Calculated properties

[r2SCAN+rVV10] ZB InAs, Mn_In center: Bader charge on Mn for defect charge state q = 0 = 0.95 e, Bader charge on Mn for defect charge state q = -1 = 0.95 e